With HSE06, we obtain for Ca8BiSbTe4Br2 in C222 (remark: doubtful: it includes the strain energy of another functional's geometry) an energy of mixing from Ca4BiTe2Br and Ca4SbTe2Br in the Cccm structure of 0.037 meV/atom.